Simulation summary

Formula	Space group	Functional	Shear modulus [GPa]	Elastic modulus (E) [GPa]
Bi3Ga8Sb5	P1, no. 1	r2SCAN+rVV10	31	77
Nb2TiC3	P-3m1, no. 164	r2SCAN meta-GGA	211	511
ScAgS2	P3m1, no. 156	r2SCAN+rVV10	17.4	48.5
CsRbGa2TaO9As	P21, no. 4	r2SCAN meta-GGA	36	90
Al3Ga5Se12	R3m, no. 160	r2SCAN+rVV10	23	57
CuV2Ti	P4/nmm, no. 129	r2SCAN meta-GGA	48	128
AlMoO3	R3m	r2SCAN+U	88	232
Sn6Tl6MgCs6	R-3, no. 148	r2SCAN meta-GGA	7	18
SnZrRu2	Fm-3m, no. 225	r2SCAN meta-GGA	115	291
KAuS	Pnma	r2SCAN+rVV10	6	16
TlCu2SbSe4	P3121	r2SCAN+rVV10	19	50
V2O5	Pnma, no. 62	r2SCAN+D4	34.2	82.8